1. monoclinic zirconium dioxide, As atom occupying an O lattice site (AsO), O site with Zr coordination number 3 and average bond distance 2.09 Å, supercell moment 1 μB for charge +6, 0 μB for charge +5, metastable atomic arrangement for charge +5: DFT-r2SCAN (remark: it has rearranged away from the named sites; one charge is never the lowest (negative U); an unsure charge correction; such barriers missed their lab check, and real ones can be far lower) classical barrier for electron capture at charge state +6 (configuration-coordinate diagram) 1.39 eV